Task: estimate the LDA result for Zr on nitride planes Al·Al·Al·Al·Ga·Ga·Ga on GaN at +0.5% strain, In in channel plane 4 (remark: planes in order from the GaN).
Answer: sheet carrier density ns 14.8 10¹²/cm², mean value of the barrier height 1.31 eV, smallest buckling of any nitride plane 0.54 Å, depth of the two-dimensional electron gas 7.55 Å and energy spacing of the quantised sub-bands 0.961 eV

Q: What does LDA give for the TiC/AlN/GaN heterostructure under +0% strain with an 11-monolayer barrier and In in channel monolayer 3 (remark: planes in order from the GaN)?
A: The sheet carrier density ns is 18.3 10¹²/cm², the mean value of the barrier height is 2.25 eV, the smallest buckling of any nitride plane is 0.55 Å, the depth of the two-dimensional electron gas is 5.49 Å and the energy spacing of the quantised sub-bands is 0.961 eV.

Task: estimate the PBE result for HfN on nitride planes Al·Al·Al·Al·Al·Al·Al·In·Al·Ga·Al·Al·Al on GaN at +0% strain, In in channel plane 5 (remark: planes in order from the GaN).
Answer: sheet carrier density ns 22.4 10¹²/cm², smallest buckling of any nitride plane 0.57 Å, depth of the two-dimensional electron gas 9.91 Å and energy spacing of the quantised sub-bands 0.336 eV

Task: estimate the PBE result for the TiN/AlN/GaN heterostructure at a strain of −2.4% with a nine-monolayer AlN barrier and In in channel plane 3 (remark: planes in order from the GaN).
Answer: sheet carrier density ns 21.6 10¹²/cm², mean value of the barrier height 1.94 eV, smallest buckling of any nitride plane 0.61 Å, depth of the two-dimensional electron gas 5.97 Å and energy spacing of the quantised sub-bands 1.17 eV